CsTl2CuTiTe4 [P212121]
functional: DFT (PBEsol)
shear modulus: 9 GPa
modulus of elasticity: 23 GPa